{"formula": "4H-SiC(0001), with one OH on each top Si atom", "case": "reaction O-H* + Hf(NMe2)4 → O-Hf(NMe2)3* + HNMe2 (first ligand exchange), slab model with a 0.98 nm² lateral cell", "xc": "rev-vdW-DF2//r2SCAN+rVV10", "remark": "not checked against measurements; on the hexagonally stacked one of this polytype's two terraces", "E_ads of the unreacted molecule (negative = bound) [eV]": -0.68, "overall reaction energy at the best site found, separated reactants to separated products [eV]": -1.74}
{"formula": "hydroxylated α-cristobalite SiO₂(101) (4.9 OH/nm², single silanols)", "case": "etch step (*O)3ZrF + H2O(g) → (*O)2ZrF(OH)···*OH (H2O adding across the Zr-O back bond; Zr in place of the reacting Si atom), simulation box with 1.63 nm² in-plane area", "xc": "rev-vdW-DF2//r2SCAN+rVV10", "remark": "not checked against measurements", "adsorption energy ΔE_ads of the unreacted species (more negative = more strongly bound) [eV]": -0.97, "reaction energy ΔEr (product relative to isolated reactants) [eV]": -0.27, "relative energy of the product at the best site found (separated reactants as zero) [eV]": -0.71}
{"formula": "otherwise H-covered Si(001)-2×1", "case": "reaction B2H6(g) → BH3* + BH3(g) (dissociative adsorption) at the two atoms of one dimer (bare Ge and bare Ge), 2.36 nm² cell", "xc": "HSE06-D3(BJ)//r2SCAN+rVV10", "remark": "not checked against measurements", "E_ads of the unreacted molecule (negative = bound) [eV]": -0.42, "E_rxn (separated products vs. separated reactants) [eV]": 0.53}
{"formula": "Si(100) 2×1 with both atoms of every dimer bearing one Br", "case": "etch step Br2(g) → Br (held as an anion, near the surface but with no covalent bond to it) + Br (on its neighbour Si and the site's own Si), with the surface's Si-Si (the named bond) parted (the first reaction of Br2 near the Si-Si back bond of (*Si)2SiBr2; once the site has reacted with 1 Br2), periodic surface cell, 1.18 nm² in area", "xc": "r2SCAN+rVV10", "remark": "not checked against measurements; includes the strain of a crowded layer; one ligand starts as a bridge to another atom", "adsorption energy E_ads prior to reaction, with negative values for exothermic adsorption [eV]": -0.34, "ΔE from the separated reactants to the product [eV]": 0.82}
{"formula": "bare Cu(111) surface", "case": "etch step CH3F(g) → CH3 (on 3 Cu) + F (on 3 Cu) (CH3F breaking its C-F bond), periodic surface cell, 0.88 nm² in area", "xc": "RPBE//r2SCAN+rVV10", "remark": "not checked against measurements", "adsorption energy E_ads prior to reaction, with negative values for exothermic adsorption [eV]": 0.21, "ΔE from the separated reactants to the product [eV]": 0.35}
{"formula": "Ge(110), with one H on each top Ge atom", "case": "etch step (*Ge)(*GeH)2GeH + H2(g) → (*Ge)(*GeH)GeH2 + *GeH2 (H2 breaking the Ge-Ge chain bond), 1.36 nm² cell", "xc": "rev-vdW-DF2//r2SCAN+rVV10", "remark": "not checked against measurements", "adsorption energy ΔE_ads of the unreacted species (more negative = more strongly bound) [eV]": -0.04, "reaction energy ΔEr (product relative to isolated reactants) [eV]": 1.00}
{"formula": "β-Si₃N₄(0001) with 6.0 × 10¹⁴ NH₂/cm² and 6.0 × 10¹⁴ NH/cm²", "case": "etch step (*N)2(*NH)Si(SH) + H2O(g) → (*N)2(*NH)Si(OH) + H2S(g) (H2O replacing SH), simulation box with 1.50 nm² in-plane area", "xc": "HSE06-D3(BJ)//r2SCAN+rVV10 with a ωB97M-V cluster correction", "remark": "not checked against measurements", "adsorption energy ΔE_ads of the unreacted species (more negative = more strongly bound) [eV]": -0.38, "energy of reaction for infinitely separated reactants and products [eV]": -0.61, "E(adsorbed products) − E(separated reactants) [eV]": -0.98, "desorption energy E_des of the volatile product [eV]": 0.37}
{"formula": "clean (101̄0) face of GaN", "case": "reaction Al(CH3)3(g) → Al(CH3)2* + CH3* (dissociative adsorption; Al(CH3)2 goes to the N atom and CH3 to the Ga atom) at two top atoms that surface each other across a trough (bare Ga and bare N), slab model with a 1.32 nm² lateral cell", "xc": "rev-vdW-DF2//r2SCAN+rVV10", "remark": "not checked against measurements", "E_ads of the unreacted molecule (negative = bound) [eV]": -1.80, "ΔE_rxn from the separated reactants to the product [eV]": -2.14}
{"formula": "bixbyite In₂O₃(111) ALD starting surface with 3.4 bridging hydroxyls (OH) per nm²", "case": "reaction O-H* + Sn(NMe2)4 → O-Sn(NMe2)3* + HNMe2 (first ligand exchange), slab model with a 1.78 nm² lateral cell", "xc": "r2SCAN+rVV10", "remark": "not checked against measurements", "E_ads of the unreacted molecule (negative = bound) [eV]": -2.03, "E_rxn (separated products vs. separated reactants) [eV]": -2.07, "reaction energy to the adsorbed product state, referenced to the separated reactants, before desorption [eV]": -2.46, "desorption energy of the gas-phase product [eV]": 0.39}
{"formula": "clean a-HfO₂", "case": "etch step *Hf + *OH + HBr(g) → *Hf-Br + H2O(g) (HBr turning OH into H2O; once the site has reacted with 1 HBr), periodic surface cell, 1.19 nm² in area", "xc": "r2SCAN+rVV10", "remark": "not checked against measurements; one patch of a glass that a learned potential made", "adsorption energy E_ads prior to reaction, with negative values for exothermic adsorption [eV]": -0.71, "reaction energy at infinite separation of both reactants and products [eV]": 0.88, "lowest reaction energy found among the sites, separated reactants to separated products [eV]": 0.38, "reaction energy to the adsorbed products, referenced to the separated reactants, excluding desorption [eV]": 0.01}
{"formula": "fluorinated α-Al2O3(0001), with 10.2 F per nm²", "case": "ligand transfer F* + AlCl(CH3)2 → Cl* + AlF(CH3)2, which hands Cl to a top Al atom (originally bonded to 2 O and 2 F), 1.37 nm² cell", "xc": "rev-vdW-DF2//r2SCAN+rVV10", "remark": "not checked against measurements; the starting site has a lower form", "adsorption energy E_ads prior to reaction, with negative values for exothermic adsorption [eV]": -1.55, "reaction energy at infinite separation of both reactants and products [eV]": -0.04, "reaction energy to the adsorbed products, referenced to the separated reactants, excluding desorption [eV]": -1.71, "desorption energy of the volatile product [eV]": 1.68}
{"formula": "bare (101̄0) surface of wurtzite ZnO", "case": "ligand transfer O* + NbF5 → O-NbF4* + F*, which hands F to a top Zn atom (originally bonded to 3 O), periodic surface cell, 1.34 nm² in area", "xc": "RPBE//r2SCAN+rVV10", "remark": "not checked against measurements", "adsorption energy E_ads prior to reaction, with negative values for exothermic adsorption [eV]": -1.08, "ΔE from the separated reactants to the product [eV]": -0.95}
{"formula": "bare In₀.₅Ga₀.₅As(110) slab", "case": "etch step HCl(g) → Cl (on 1 Ga) + H (on 1 As) (HCl splitting its H-Cl bond, starting over Ga and As), simulation box with 1.46 nm² in-plane area", "xc": "r2SCAN+rVV10", "remark": "not checked against measurements; the alloy is an ordered stand-in", "adsorption energy ΔE_ads of the unreacted species (more negative = more strongly bound) [eV]": -0.49, "reaction energy ΔEr (product relative to isolated reactants) [eV]": -1.11, "energy of the same dissociation (from the separated reactants to its lowest product found, which may be bonded otherwise than in the equation) [eV]": -1.31}